Computed values

## α-quartz silicon dioxide (space group P3$_2$21), magnesium-vacancy pair (MgSi–VO), charge +1, spin 1/2, about C1 symmetry, nucleus: O with 2 Si at 1.60 to 1.63 Å, 2.51 Å from the atom with the most spin
HSE results
remark: HSE06, which gave the structure, may spread the hole too far
smallest-magnitude principal value of the ¹⁷O hyperfine tensor: 7.77 MHz
¹⁷O HFC principal value A$_{ii}$ (second largest in magnitude): 7.92 MHz
largest-magnitude principal value of the ¹⁷O hyperfine tensor: -25.2 MHz
core-polarization contribution to the ¹⁷O isotropic hyperfine coupling constant: 8.98 MHz

## amorphous multicomponent oxide with In, Ga and Zn cations in a mole ratio of 2:2:1, H atom (neighbours Zn at 1.65 Å (which has 3 O), In at 2.03 Å (5 O); nearest O at 2.57 and 2.77 Å) at interstitial H (charge -1; as H on metal; nearest metals Zn at 1.6 Å, In at 2.0 Å, In at 3.3 Å, Ga at 3.4 Å and In at 3.6 Å)
r²SCAN results
remark: such values missed their lab check, which had only other elements; a learned potential made the glass; usually not the lowest form at this charge; includes a lasting rearrangement of the glass
²H quadrupole coupling constant C_Q: 0.065 MHz
electric field gradient asymmetry parameter: 0.17

## β-Ga2O3 (C2/m) with F on 1.67% of the O sites (9.5×10²⁰ cm⁻³), periodic array of neutral dopants, site beside 3 Ga (1 of them tetrahedral), at the undoped r2SCAN lattice, site symmetry m, no spin-orbit coupling
HSE06 on r2SCAN geometries results
remark: this method missed its lab check; another form is close in energy, and other methods may prefer it
calculated band gap change of the undoped host at the same electron concentration in a jellium background: -0.108 eV
absorption-edge upshift ΔE (undoped host + jellium, same electron concentration n): 0.978 eV
optical effective mass m*$_{opt}$ of the dopant-free host with as many extra electrons and a uniform neutralizing background: 0.404 m₀
unscreened Drude plasma energy with the dopants replaced by jellium at the same free-electron density: 1.80 eV

## clean (10$\bar{1}$0)-oriented GaN surface, reaction In(CH3)3(g) → In(CH3)2* + CH3* (dissociative adsorption; In(CH3)2 goes to the N atom and CH3 to the Ga atom) at two bonded surface atoms (bare Ga and bare N), lateral cell area of 1.32 nm²
rev-vdW-DF2//r2SCAN+rVV10 results
remark: not checked against measurements
pre-reaction adsorption energy, negative when bound: -1.48 eV
ΔE$_{rxn}$ from the separated reactants to the product: -2.36 eV